formula & case & functional & remark & result \\
\hline
reaction Ti(CH3CH(CH3)O)4* → Ti(CH3CH(CH3)O)3(CH3C(CH3)O)* + H* on Si-terminated C54-TiSi2(111) precovered with 13.2 H per nm² & supercell area of 1.82 nm² & r²SCAN+rVV10//rev-vdW-DF2 & the same calculation in rev-vdW-DF2 missed its lab check on clean surfaces' barriers; the surface itself rearranges; the layer has a lower arrangement that the search missed; the layer rearranges into a higher form than its reference, and a lower one may exist; the search may have missed a lower arrangement of the layer; may include a further rebuilding of the surface & activation barrier from the adsorbed reactant 1.84 eV \\
bond cleavage in adsorbed MoOI4 yielding MoOI3* + I* on the Mo/Si termination of tetragonal MoSi2(110) & - & rev-vdW-DF2 & this method missed its lab check & activation barrier from the adsorbed reactant 0.18 eV; energy of the transition state relative to the gas-phase reactant -6.35 eV \\
dissociation of adsorbed AlCl3 into AlCl2* and Cl* on Al-terminated Al3Ti(110) bearing 3.6 N(CH3)2 per nm² & supercell area of 1.4 nm² & RPBE//rev-vdW-DF2 & the barrier may be too high, as the path starts above the reactants' lowest state & activation barrier from the adsorbed reactant 1.27 eV; energy of the transition state relative to the gas-phase reactant 1.25 eV; energy of the transition state less that on the clean surface, both relative to the gas 2.22 eV \\
Rh(cod)* → Rh(cyclo[CH2CH2CHCHCH2CHCHCH])* + H* on Rh(100) & cod: 1,5-cyclooctadiene & RPBE//rev-vdW-DF2 & - & activation barrier from the adsorbed reactant 1.28 eV \\
reaction Ir(C2H4)2(acac)* → Ir(C2H4)2* + acac* on Ir(111) precovered with 7.4 O per nm² & 1.61 nm² cell, acac: acetylacetonate & optB88-vdW//rev-vdW-DF2 & the same calculation in rev-vdW-DF2 missed its lab check on clean surfaces' barriers & activation barrier from the adsorbed reactant 0.96 eV; energy of the transition state relative to the gas-phase reactant -0.70 eV; energy of the transition state less that on the clean surface, both relative to the gas 1.32 eV \\
dissociation of adsorbed MoO2I2 into adsorbed MoOI2 and O on H-precovered Mo(321) (10.8 H atoms per nm²) & supercell area of 1.11 nm² & RPBE//rev-vdW-DF2 & the layer rearranges into a higher form than its reference, and a lower one may exist; it may split as it lands & activation barrier from the adsorbed reactant 0.41 eV \\
H loss from Hf(CH3)* to give Hf(CH2)* and H* on the Si-terminated (210) facet of HfSi (axis convention b < c < a) & - & RPBE//rev-vdW-DF2 & - & activation barrier from the adsorbed reactant 1.08 eV \\
Mo(NH3)I2* dissociation to Mo(NH3)I* and I* on the Mo/N termination of β-Mo2N(001) & - & r²SCAN+rVV10//rev-vdW-DF2 & the same calculation in rev-vdW-DF2 missed its lab check; the saddle has no imaginary mode on a rigid slab; the saddle is mainly another motion than the bond's breaking & activation barrier from the adsorbed reactant 0.02 eV \\
splitting of surface-bound NiCl2 into surface-bound NiCl and Cl on the Al/Ni-terminated (110) face of NiAl already carrying 22.4 adsorbed nickel atoms per square nanometer & supercell area of 0.94 nm² & RPBE//rev-vdW-DF2 & the surface itself rearranges; the layer rearranges into a higher form than its reference, and a lower one may exist; an adsorbed state may be short-lived; the saddle has no imaginary mode on a rigid slab; the program warned about an electronic state; the saddle is mainly another motion than the bond's breaking & activation barrier from the adsorbed reactant 0.72 eV \\
the reaction RuCl4* → RuCl3* + Cl* on Al-terminated RuAl(100) precovered with 16.7 H per nm² & 1.07 nm² cell & rev-vdW-DF2 & this method missed its lab check on clean surfaces' barriers; the layer rearranges into a higher form than its reference, and a lower one may exist; it may split as it lands & activation barrier from the adsorbed reactant 0.74 eV \\
the reaction CH3OH* → CH3* + OH* on Hf/N-terminated HfN(100) & - & RPBE//rev-vdW-DF2 & - & activation barrier from the adsorbed reactant 0.82 eV; energy of the transition state relative to the gas-phase reactant 0.52 eV \\
decomposition of surface-bound SiF(CH3)3 to surface-bound Si(CH3)3 and fluorine adatom on Pt(111) & - & optB88-vdW//rev-vdW-DF2 & the same calculation in rev-vdW-DF2 missed its lab check & activation barrier from the adsorbed reactant 1.42 eV; energy of the transition state relative to the gas-phase reactant 0.83 eV \\
elementary step (CH3)2NNH2* → CH3N(CH2)NH2* + H* on CO-covered Ru(0001) with 9.8 preadsorbed CO per nm² & supercell area of 1.02 nm² & rev-vdW-DF2 & this method missed its lab check on clean surfaces' barriers; the layer rearranges into a higher form than its reference, and a lower one may exist & activation barrier from the adsorbed reactant 0.63 eV; energy of the transition state less that on the clean surface, both relative to the gas 0.35 eV \\
the reaction SiCl4* → SiCl3* + Cl* on Si-terminated NbSi2(10-12) precovered with 6.5 CH3 per nm² & 1.53 nm² cell & RPBE//rev-vdW-DF2 & the surface itself rearranges; the barrier may be too high, as the path starts above the reactants' lowest state; may include a further rebuilding of the surface; the barrier may be too low, as DFT didn't follow the whole path; the reactant is unbound in this method, so this means little & activation barrier from the adsorbed reactant 1.95 eV \\
reaction Si2H6* → 2 SiH3* on Si-terminated NiSi2(111) precovered with 15.6 Si per nm² & supercell area of 1.15 nm² & r²SCAN+rVV10//rev-vdW-DF2 & the same calculation in rev-vdW-DF2 missed its lab check on clean surfaces' barriers & activation barrier from the adsorbed reactant 1.13 eV; energy of the transition state relative to the gas-phase reactant 0.81 eV; energy of the transition state less that on the clean surface, both relative to the gas 0.30 eV \\
reaction Al(CH3CH(CH2)CH3)(acac)* → Al(CH3CH(CH2)CH3)* + acac* on Al/Cu-terminated θ-CuAl2(101) & acac: acetylacetonate & optB88-vdW//rev-vdW-DF2 & the same calculation in rev-vdW-DF2 missed its lab check & activation barrier from the adsorbed reactant 1.42 eV \\